MgZn5Se6 (Pmm2)
functional: DFT-r2SCAN
direction-averaged hole mass m_h (harmonic mean): 0.323 m_e

NaIrSe2 (R-3m)
functional: GAM
direction-averaged hole mass m_h (harmonic mean): 1.142 m_e

Hf4Ni4AlGaSb2 (I-4)
functional: DFT-r2SCAN
remark: doubtful
direction-averaged hole mass m_h (harmonic mean): 0.628 m_e

tetragonal NaHgBiS4 (I-4, no. 82)
functional: mTASK
direction-averaged hole mass m_h (harmonic mean): 1.402 m_e

Ba2TlSbO6 (I4/m)
functional: DFT-HSE06
remark: doubtful
direction-averaged hole mass m_h (harmonic mean): 1.536 m_e

monoclinic Ag2Bi2SeTe3 (C2/m, no. 12)
functional: DFT-HSE06
remark: doubtful
direction-averaged hole mass m_h (harmonic mean): 0.219 m_e

trigonal RbNaPdC2 (P3m1, no. 156)
functional: TASK
remark: doubtful
direction-averaged hole mass m_h (harmonic mean): 0.571 m_e

monoclinic KC2N2Br (C2/m, no. 12)
functional: WC
direction-averaged hole mass m_h (harmonic mean): 2.485 m_e